1. CHCOH adsorbed on the Ir(211) surface: detailed balance with unit sticking on r2SCAN+rVV10//rev-vdW-DF2 (remark: the same calculation in rev-vdW-DF2 missed its lab check on binding energies) log10 of the rate constant for desorption in s⁻¹ at 200 °C -29.1, log10 of the rate constant for desorption in s⁻¹ at 300 °C -20.8, log10 of the rate constant for desorption in s⁻¹ at 400 °C -15.0
2. isolated Au adatom at the A step of stepped Al(111) (square microfacet): transition-state theory on RPBE with r2SCAN+rVV10's prefactor (remark: the same calculation in r2SCAN+rVV10 missed its lab check on barriers; only a scale, as the barrier is under 3 kT) jump rate per path over the step edge to the lower terrace at 400 °C 1.1e+11 s⁻¹
3. Zn substituting for Al at the Σ5 (310)[001] symmetric tilt grain boundary in CsCl-type NiAl, substituting on the most compressed Al site, one solute atom per 0.78 nm²: r2SCAN (remark: not checked against measurements) segregation energy relative to a substitutional site in bulk NiAl (negative = favorable segregation) 0.09 eV
4. MgO (Fm-3m), interstitial H next to interstitial H, charge -1, spin 1/2, about D2h symmetry, nucleus: O with 6 Mg at 2.05 to 2.19 Å and 1 H at 2.21 Å, 2.21 Å from the atom with the most spin, mean of 4 alike: PBEsol on HSE06 geometries (remark: this charge is never the stable one) ¹⁷O isotropic hyperfine coupling constant -53.8 MHz, ¹⁷O dipolar hyperfine coupling T (A∥ = a_iso + 2T) -7.53 MHz, oxygen-17 quadrupole coupling constant (QCC) 0.54 MHz, ∫(ρ↑ − ρ↓) dV over the atom's Voronoi cell 0.049 electrons
5. Sn_4/hydroxylated α-Al2O3(0001) with 15.3 μ-OH per nm², lowest form found, unreacted with the surface: HSE06+D3(BJ)//r2SCAN+rVV10 (remark: the same calculation in r2SCAN+rVV10 missed its lab check; may include a change of the surface itself) island binding energy per atom with respect to well-separated adatoms (> 0 if bound) 1.30 eV, Eb/n relative to isolated gas-phase atoms (positive = bound) 2.73 eV, ΔE of fission into supported clusters of size 2 and 2 2.23 eV
6. the gas-phase reaction NiCl2 + SiH4 → NiHCl + SiH3Cl: PBE0-D3(BJ) (remark: not checked against measurements; the saddle lies below the separated products; oxidative addition wasn't searched) ΔH‡ (298 K), one step, relative to separated reactants 45.5 kJ mol⁻¹, entropic term ΔS‡ of the one-step barrier at 298 K and 1 bar, measured from separated reactants -107 J/(mol K)
7. methylated amorphous SiO2 with 2.8 Si-CH3/nm² and 1.4 OH/nm² (model of SiOCH), Mo(C6H6)2 adsorbed, 1.45 nm² cell: transition-state theory on ωB97M-V//r2SCAN+rVV10 (remark: not checked against measurements; a structure isn't fully relaxed; one patch of a glass that a learned potential made; the slab may have a lower form) Arrhenius activation energy for molecular desorption (250 °C) 0.69 eV, log10 of the molecular desorption rate constant in s⁻¹ at 150 °C 8.4, log10 of the molecular desorption rate constant in s⁻¹ at 250 °C 10.0, log10 of the molecular desorption rate constant in s⁻¹ at 350 °C 11.0, log10 of the molecular desorption rate constant in s⁻¹ at 450 °C 11.8
8. bare (110) face of tungsten, reaction Hf(MeCp)2Me2 → Hf(MeCp)2Me* + Me* (Hf(MeCp)2Me2 = dimethylbis(methylcyclopentadienyl)hafnium), 1.13 nm² cell: optB88-vdW//r2SCAN+rVV10 (remark: not checked against measurements) energy change from isolated reactants to adsorbed products, surface annealed -3.68 eV
9. a-InGaZnO4 cooled at a rate of 3 × 10¹² K/s, O atom (bonded to 1 In, 2 Ga and 1 Zn; to 2 Ga and 1 Zn without the defect; 3.97 Å from the defect) at interstitial H (charge -1; as a hydroxyl; nearest metals Ga at 2.3 Å, Zn at 2.5 Å, Zn at 2.6 Å, In at 3.0 Å and Zn at 3.1 Å): r2SCAN (remark: not checked against measurements; a learned potential made the glass; it may ionize in a larger cell; metals trap two of the electrons, and in HSE06 such forms are almost never as stable as charge +1; without the cell's charged background, about 0.2 eV higher per unit of positive charge; with the core hole its sign may differ) ΔEB(O 1s, initial state) with respect to the pristine-film O average -0.05 eV, O 1s BE shift (initial state only, same atom, defective minus pristine) 0.25 eV
10. H/Cu(111), the most weakly bound atom of an adsorbed layer of 9.9 H atoms/nm² (5 per cell), with the others left on the surface, most stable site: rev-vdW-DF2 vertical position of H above the clean surface's outermost atoms 1.01 Å, r(H–nearest Cu) 1.74 Å, minimum separation between this H and the remaining H adatoms 3.88 Å, Bader charge on H -0.24 e
11. V_O near the SiO2/Si(110) interface, 0.2 Å into the amorphous SiO2 from interface 1, at a site bonded to 2 Si: r2SCAN (remark: one site in one model; one charge is only metastable; not converged with the cell's size; the same calculation in HSE06 missed its lab check) defect level (+2/+1) above EV of silicon -0.16 eV, defect level (+2/0) above EV of silicon -0.95 eV
12. indium zinc oxide (amorphous, 1 In per 3 Zn), O atom (bonded to 2 In and 1 Zn; 3.93 Å from the defect) at an O vacancy holding one H (charge -1; as H on metal; the missing O was bonded to 1 In and 3 Zn; nearest metals Zn at 1.9 Å, Zn at 2.0 Å, Zn at 2.1 Å, In at 2.1 Å and Zn at 3.0 Å): LAK on r2SCAN geometries (remark: such values missed their lab check; a learned potential made the glass; it may ionize in a larger cell; metals trap two of the electrons, and in HSE06 such forms are almost never as stable as charge +1) NQCC C_Q for ¹⁷O 3.62 MHz
13. gaseous n-C6H14, name: hexane: ωB97M-V without VV10//ωB97X-D3(BJ) dipole moment 0.00 D, mean static electronic polarizability volume α′ 11.8 Å3
14. one K atom on free-standing monolayer 1H-WSe2 with a vacancy of one W and all its six Se neighbours: RPBE on r2SCAN+rVV10 geometries (remark: not checked against measurements; the empty opening is metastable; leaving the opening costs more) energy barrier for passing through the monolayer from the landing site 0.93 eV
15. gas-phase ion-pair dissociation e⁻ + GeF2(NH2)2 → GeF(NH2)2⁺ + F⁻ + e⁻: r2SCAN-D4//ωB97X-D3(BJ) (remark: not checked against measurements) 0 K thermochemical threshold energy 9.37 eV
16. SiHCl3 adsorbed on bare TiN(100), coverage 0.86 per nm², intact: r2SCAN+rVV10 (remark: at best metastable, as a reacted form is lower in r2SCAN+rVV10) slab deformation energy 0.64 eV, deformation energy of the adsorbate 3.48 eV, interaction energy of the deformed adsorbate and surface -6.09 eV, change in nonlocal dispersion energy on adsorption -0.54 eV, adsorption-induced change in zero-point energy 0.02 eV, top harmonic vibrational wavenumber of the adsorbate 1858 1/cm